Simulation summary

compound	theory	remark	result
Ca0.5Sr0.5SnO3/Ag0.5K0.5TaO3 (substrate: Ca0.5Sr0.5SnO3(001))	a dielectric-dependent hybrid with spin–orbit coupling	this method failed a lab check: barrier for electrons	electron barrier from Ca0.5Sr0.5SnO3 into Ag0.5K0.5TaO3 -0.188 eV
Ga0.625Al0.375As/Al0.375Ga0.625As0.6875P0.3125 (substrate: AlAs(001))	HSE06 with spin–orbit coupling	-	electron barrier from Ga0.625Al0.375As into Al0.375Ga0.625As0.6875P0.3125 -0.0179 eV; hole barrier from Ga0.625Al0.375As into Al0.375Ga0.625As0.6875P0.3125 0.0797 eV; theoretical band gap of Ga0.625Al0.375As 1.79 eV; theoretical band gap of Al0.375Ga0.625As0.6875P0.3125 1.85 eV
In0.5Al0.375Ga0.125As/In0.375Ga0.625As on InP(001)	HSE06 with spin–orbit coupling	-	electron barrier from In0.5Al0.375Ga0.125As into In0.375Ga0.625As -0.347 eV; hole barrier from In0.5Al0.375Ga0.125As into In0.375Ga0.625As -0.246 eV; theoretical band gap of In0.5Al0.375Ga0.125As 1.19 eV; theoretical band gap of In0.375Ga0.625As 0.602 eV
Ga0.5In0.5Sb/Ga0.5625In0.4375Sb (substrate: GaSb(001))	HSE06 with spin–orbit coupling	-	electron barrier from Ga0.5In0.5Sb into Ga0.5625In0.4375Sb -0.0175 eV; hole barrier from Ga0.5In0.5Sb into Ga0.5625In0.4375Sb 0.0159 eV; theoretical band gap of Ga0.5In0.5Sb 0.328 eV; theoretical band gap of Ga0.5625In0.4375Sb 0.326 eV
Ga0.8125In0.1875Sb/In0.125Al0.25Ga0.625As0.25Sb0.75 (substrate: InAs(001))	HSE06 with spin–orbit coupling	-	electron barrier from Ga0.8125In0.1875Sb into In0.125Al0.25Ga0.625As0.25Sb0.75 -0.00975 eV; hole barrier from Ga0.8125In0.1875Sb into In0.125Al0.25Ga0.625As0.25Sb0.75 0.280 eV; theoretical band gap of Ga0.8125In0.1875Sb 0.439 eV; theoretical band gap of In0.125Al0.25Ga0.625As0.25Sb0.75 0.709 eV
Al0.5Ga0.5As0.9375P0.0625/GaAs (substrate: GaAs(001))	HSE06 with spin–orbit coupling	-	electron barrier from Al0.5Ga0.5As0.9375P0.0625 into GaAs -0.329 eV; hole barrier from Al0.5Ga0.5As0.9375P0.0625 into GaAs -0.317 eV; theoretical band gap of Al0.5Ga0.5As0.9375P0.0625 1.95 eV; theoretical band gap of GaAs 1.30 eV
Ga0.875In0.125As/In0.5625Ga0.4375As0.625P0.375 (substrate: GaAs(001))	HSE06 with spin–orbit coupling	-	electron barrier from Ga0.875In0.125As into In0.5625Ga0.4375As0.625P0.375 -0.0637 eV; hole barrier from Ga0.875In0.125As into In0.5625Ga0.4375As0.625P0.375 0.0572 eV; theoretical band gap of Ga0.875In0.125As 1.09 eV; theoretical band gap of In0.5625Ga0.4375As0.625P0.375 1.08 eV
Ga0.9375In0.0625N/Ga0.25Al0.75N (substrate: GaN(0001))	HSE06 with spin–orbit coupling	-	electron barrier from Ga0.9375In0.0625N into Ga0.25Al0.75N 1.08 eV; theoretical band gap of Ga0.9375In0.0625N 2.96 eV; theoretical band gap of Ga0.25Al0.75N 4.54 eV
β-Ga2O3/β-Ga1.75In0.25O3 (substrate: β-Ga2O3(001))	a dielectric-dependent hybrid with spin–orbit coupling	-	electron barrier from β-Ga2O3 into β-Ga1.75In0.25O3 -0.168 eV; theoretical band gap of β-Ga2O3 5.04 eV; theoretical band gap of β-Ga1.75In0.25O3 4.86 eV
Ga0.875Al0.125N/Ga0.25Al0.75N (substrate: AlN(0001))	HSE06 with spin–orbit coupling	-	electron barrier from Ga0.875Al0.125N into Ga0.25Al0.75N 0.813 eV; theoretical band gap of Ga0.875Al0.125N 3.58 eV; theoretical band gap of Ga0.25Al0.75N 5.04 eV
GaP0.75As0.25/Ge0.875Si0.125 (substrate: GaP0.75As0.25(110))	HSE06 with spin–orbit coupling	this method failed a lab check: barrier for electrons	electron barrier from GaP0.75As0.25 into Ge0.875Si0.125 -0.519 eV
YSc0.25In0.75O3/Ba0.5Sr0.5TiO3 on Sr0.5Pb0.5TiO3(001)	a dielectric-dependent hybrid with spin–orbit coupling	this method failed a lab check: barrier for electrons	electron barrier from YSc0.25In0.75O3 into Ba0.5Sr0.5TiO3 -1.99 eV
AlSb0.3125As0.6875/GaSb0.3125As0.6875 (substrate: AlSb0.3125As0.6875(001))	HSE06 with spin–orbit coupling	-	electron barrier from AlSb0.3125As0.6875 into GaSb0.3125As0.6875 -0.364 eV; hole barrier from AlSb0.3125As0.6875 into GaSb0.3125As0.6875 -0.473 eV; theoretical band gap of AlSb0.3125As0.6875 1.60 eV; theoretical band gap of GaSb0.3125As0.6875 0.762 eV
AlSb0.3125As0.6875/In0.25Al0.5625Ga0.1875As (substrate: InP(001))	HSE06 with spin–orbit coupling	-	electron barrier from AlSb0.3125As0.6875 into In0.25Al0.5625Ga0.1875As -0.152 eV; hole barrier from AlSb0.3125As0.6875 into In0.25Al0.5625Ga0.1875As 0.115 eV; theoretical band gap of AlSb0.3125As0.6875 1.52 eV; theoretical band gap of In0.25Al0.5625Ga0.1875As 1.49 eV
InP0.6875As0.3125/In0.625Ga0.375As0.875P0.125 (substrate: InP(001))	HSE06 with spin–orbit coupling	-	electron barrier from InP0.6875As0.3125 into In0.625Ga0.375As0.875P0.125 -0.170 eV; hole barrier from InP0.6875As0.3125 into In0.625Ga0.375As0.875P0.125 -0.191 eV; theoretical band gap of InP0.6875As0.3125 1.02 eV; theoretical band gap of In0.625Ga0.375As0.875P0.125 0.659 eV
In0.4375Ga0.5625P/AlAs0.8125P0.1875 on GaAs(001)	HSE06 with spin–orbit coupling	-	electron barrier from In0.4375Ga0.5625P into AlAs0.8125P0.1875 -0.154 eV; hole barrier from In0.4375Ga0.5625P into AlAs0.8125P0.1875 0.159 eV; theoretical band gap of In0.4375Ga0.5625P 1.95 eV; theoretical band gap of AlAs0.8125P0.1875 1.96 eV